First-principles data

## monoclinic sodium magnesium vanadium oxide (NaMgVO₄) [Pc, monoclinic]
r2SCAN results
density: 2.50 g cm⁻³
cohesive energy: 5.30 eV/atom

## hexagonal BiBrPbTe₂ [P6₃mc, hexagonal]
r²SCAN+rVV10 results
density: 7.08 g cm⁻³
energy above the lowest-energy combination of other phases: 24 meV atom⁻¹
cohesive energy: 2.95 eV/atom

## Mg2OsN4 [I-42d]
r2SCAN results
density: 5.10 g cm⁻³
energy above the lowest-energy combination of other phases: 162 meV atom⁻¹
cohesive energy: 4.67 eV/atom

## rhombohedral calcium holmium telluride (CaHo₂Te₄) [R3̄m, rhombohedral]
PBE results
density: 5.89 g cm⁻³
experimental value: CaHo2Te4 (rhombohedral): density 6.15 g/cm³

## KCrO2 [R3m]
r2SCAN results
density: 4.26 g cm⁻³
energy above the lowest-energy combination of other phases: 24 meV atom⁻¹
cohesive energy: 4.63 eV/atom

## orthorhombic cesium lithium vanadium oxide (Cs₂LiVO₄) [Cmc2₁, orthorhombic]
r2SCAN results
density: 4.26 g cm⁻³
energy above the lowest-energy combination of other phases: -29 meV atom⁻¹
cohesive energy: 4.82 eV/atom

## orthorhombic Ba₂OS₃Sn [Ama2, orthorhombic]
r²SCAN+rVV10 results
density: 4.56 g cm⁻³
energy above the lowest-energy combination of other phases: 139 meV atom⁻¹
cohesive energy: 4.70 eV/atom

## monoclinic AlBrS₄Sb₂ [C2/m, monoclinic]
r²SCAN+D4 results
density: 4.27 g cm⁻³
energy above the lowest-energy combination of other phases: 28 meV atom⁻¹

## orthorhombic cesium hafnium phosphide (Cs₂HfP₂) [Ibam, orthorhombic]
r²SCAN+rVV10 results
density: 4.59 g cm⁻³
energy above the lowest-energy combination of other phases: -18 meV atom⁻¹
cohesive energy: 3.94 eV/atom

## rhombohedral cesium silver iron fluoride (Cs₂AgFeF₆) [R3̄m, rhombohedral]
r²SCAN+U results
density: 4.94 g cm⁻³
energy above the lowest-energy combination of other phases: 14 meV atom⁻¹

## rhombohedral manganese titanium ruthenium oxide (Mn₂TiRuO₆) [R3, rhombohedral]
r2SCAN results
density: 5.57 g cm⁻³
energy above the lowest-energy combination of other phases: 72 meV atom⁻¹
cohesive energy: 5.59 eV/atom
density of states at the Fermi level: 0.20 per eV per atom

## tetragonal Y-Mn-Al compound YMn₄Al₈ [I4/mmm, tetragonal]
PBE results
density: 4.44 g cm⁻³
energy above the lowest-energy combination of other phases: -27 meV atom⁻¹
cohesive energy: 3.98 eV/atom
density of states at the Fermi level: 0.37 per eV per atom